DFT results

We ran r2SCAN with HSE06's shift on amorphous Zr65Hf22Al13 oxide (remark: a learned potential made the glass) and found that its theoretical optical band gap E_g from the Tauc plot is 5.213 eV and its refractive index at 633 nm is 2.128.
When glassy Si5B15C80 (at.%, ρ = 2.995 g/cm³) is calculated with r2SCAN+rVV10 (remark: a learned potential made the glass), the harmonic vibrational heat capacity per unit mass at 500 K is 1.26 kJ/(kg K) and the harmonic vibrational heat capacity per unit mass at 600 K is 1.42 kJ/(kg K).
When amorphous B55C33N12 at 3.109 g/cm³ is calculated with r2SCAN+rVV10 (remark: a learned potential made the glass; the glass is under strong stress), the harmonic vibrational heat capacity per unit mass at 500 K is 1.41 kJ/(kg K) and the harmonic vibrational heat capacity per unit mass at 600 K is 1.58 kJ/(kg K).
We ran r2SCAN+rVV10 on glassy (In2O3)0.818(SiO2)0.182 (remark: a learned potential made the glass) and found that its Cahill–Pohl κ_min at room temperature is 0.88 W m⁻¹ K⁻¹, its high-temperature minimum thermal conductivity (Cahill model) is 0.97 W m⁻¹ K⁻¹, its longitudinal sound velocity is 4.91 km s⁻¹ and its transverse elastic wave velocity is 2.44 km s⁻¹.
We ran r2SCAN+rVV10 on glassy Ga27Te27Se46 (remark: a learned potential made the glass) and found that its mass per unit volume is 4.936 g/cm^3, its Young's modulus of elasticity is 24.282 GPa, its average coordination number is 2.853, its avg. bond length is 2.519 angstrom and its formation energy is -0.349 eV/atom.
When glassy Ge28Sb39Se33 is calculated with r2SCAN+rVV10 (remark: a learned potential made the glass), the harmonic vibrational heat capacity per unit mass at 100 K is 0.198 kJ/(kg K), the harmonic vibrational heat capacity per unit mass at 150 K is 0.229 kJ/(kg K), the harmonic vibrational heat capacity per unit mass at 200 K is 0.244 kJ/(kg K), the harmonic vibrational heat capacity per unit mass at 250 K is 0.251 kJ/(kg K), the harmonic vibrational heat capacity per unit mass at room temperature is 0.255 kJ/(kg K) and the harmonic vibrational heat capacity per unit mass at 400 K is 0.260 kJ/(kg K).
We ran r2SCAN+rVV10 on amorphous Hf40Y23Al21Zr16 oxynitride with 7% N (remark: a learned potential made the glass; this method failed its lab check; its conductivities tend to be low) and found that its thermal conductivity at 600 K from Allen-Feldman theory is 1.03 W m⁻¹ K⁻¹.
When glassy Ge34Te24Se42 is calculated with r2SCAN+rVV10 (remark: a learned potential made the glass; its conductivities tend to be high), the Cahill–Pohl κ_min at room temperature is 0.27 W m⁻¹ K⁻¹, the high-temperature minimum thermal conductivity (Cahill model) is 0.27 W m⁻¹ K⁻¹, the longitudinal sound velocity is 2.30 km s⁻¹ and the transverse elastic wave velocity is 1.28 km s⁻¹.